| compound | symmetry | system | method | result |
|---|---|---|---|---|
| BaCuTeF | P4/nmm | - | r²SCAN | area-averaged γ of the equilibrium crystal shape (ECS) 0.39 J/m²; fraction of the Wulff shape covered by the predominant {hkl} family 59 %; degree of flatness of the equilibrium particle shape 1.09; elongation of the crystal's equilibrium form 1; ECS sphericity 0.92; E_form (5 nm NP) -2.067 eV per atom |
| Re2Si | I4/mmm | - | r²SCAN | average volume per atom 13.4 A^3/atom |
| BaSc2Se4 | Pnma | - | r2SCAN+rVV10 | ΔH_f -2.14 eV per atom |
| thallium magnesium chloride | Pnma, No. 62 | - | r2SCAN+rVV10 | magnetic moment per atom 0.00 μB/atom |
| ZnTe with Li impurities at 10^19 cm⁻³, grown at 900 °C under conditions corresponding to 1 on a scale from anion-poor (0) to anion-rich (1) | - | - | HSE (33% exact exchange) defect and phase energies in mass action | supersaturation of the dopant -0.332 eV |
| Ra2PdAu | P21/m | no spin | r²SCAN | ΔH_f -0.60 eV per atom |
| HfO2: monoclinic HfO2 with 1 F, 3 O and 1 Si added, and 1 Hf removed, in charge state −1, structure 44ef56 | - | - | PBEsol | relative energy (starting structure = 0) -2.07 eV |
| OsSi4P4 | P1, No. 1 | gap: HSE06, wavelength: 589, thickness: 500 | r2SCAN+rVV10 with independent particles and HSE06's gap, at 589 nm | refractive index at 589 nm (for photon energies below the direct gap) 3.87; birefringence at 589 nm (if below the direct band gap) 0.129 |